Simulation summary

compound	symmetry	system	theory	remark	result
Ti$_2$Al intermetallic	-	(010) thin film, ~9 Å thick	DFT (r2SCAN)	-	density of electronic states g(E) within roughly 0.2 eV on either side of the Fermi level 1.125 states/eV per atom
zirconium platinum nickel germanide Zr$_2$PtNiGe$_4$	#6	neutral Pt monovacancy, 32-atom supercell, elemental reference states	TM	doubtful: it includes the strain energy of another functional's geometry	ΔE$_f$ 1.65 eV
Mg$_3$NiPd$_2$Ga$_3$ intermetallic	#189	-	DFT (r2SCAN)	doubtful: the cell and its end members may not have kept one structure	ΔH$_{mix}$ relative to MgPdGa (P-62m) and MgNiGa (P-62m) -22.03 meV per atom
WNi$_3$Zn$_2$ intermetallic	#123	(101) surface plane, t$_{film}$ = 10.3 Å	hybrid DFT (HSE06)	doubtful: it includes the strain energy of another functional's geometry	surface formation energy 2.32 J m-2
N1 O3 Zr6	#146	-	MS1	-	density of electronic states g(E) within roughly 0.4 eV on either side of the Fermi level 0.385 states/eV per atom
ordered In$_{0.25}$Ga$_{0.75}$P$_{0.75}$Sb$_{0.25}$	#25	-	B1WC	-	calculated widest band gap in the vicinity of the Fermi level 0.667 eV; calculated highest occupied to lowest unoccupied eigenvalue gap 0.667 eV
Ca2AlGeAs	P-1	P substituting for As, 1 in 6	GW (G0W0 from HSE06)	-	calculated widest band gap in the vicinity of the Fermi level 0.503 eV; calculated highest occupied to lowest unoccupied eigenvalue gap 0.503 eV
BaIn4Sb2	C2/m	-	DFT-PBEsol	-	lattice parameter a 11.91 Å; unit-cell parameter b 5.088 Å; cell length c 8.938 Å; ρ$_{calc}$ 6.639 g cm⁻³; mean nearest-neighbour (NN) spacing 2.994 Å; lattice angle β of the conventional cell 129.1 °
cobalt nickel germanide CoNiGe	-	(10-10) thin film, around 11 Å in thickness, indices relative to the ordered structure's axes, outermost Co exchanged for Ir	hybrid DFT (HSE06)	-	calculated band gap 0.00 eV
ordered Ta$_{0.5}$Nb$_{0.5}$WCo$_3$Ni$_3$	#44	-	r²SCAN+rVV10	doubtful: it includes the strain energy of another functional's geometry	ΔH$_{mix}$ relative to TaWCo$_3$Ni$_3$ (Amm2) and NbWCo$_3$Ni$_3$ (Amm2) -0.021 meV per atom
ordered Cs$_{0.5}$Rb$_{0.5}$BrF	#107	-	hybrid DFT (HSE06)	-	calculated minimum direct energy gap 3.887 eV
Pd2AsTe	P-6m2	-	DFT-PBEsol	-	ΔE$_f$ -0.32 eV atom⁻¹
nickel gold sulfide Ni$_4$AuS$_8$	#216	neutral S monovacancy (3-fold site), 26-atom supercell	r²SCAN+rVV10	-	density of electronic states g(E) within roughly 0.4 eV on either side of the Fermi level 0.484 states/eV per atom
Co$_4$Pd intermetallic	#166	(10-11) surface plane, t$_{film}$ = 4.4 Å	DFT (r2SCAN)	-	magnetic moment per atom 1.62 μ_B/atom
Ta$_2$Ru intermetallic	#123	(110) surface plane, t$_{film}$ = 6.7 Å	DFT (r2SCAN)	-	calculated band gap 0.00 eV
RhNiCu$_4$ intermetallic	#123	(110) surface plane, t$_{film}$ = 3.6 Å	DFT (r2SCAN)	-	spin polarisation in the vicinity of the Fermi level -36.42 %; maximum local spin moment 1.111 Bohr magnetons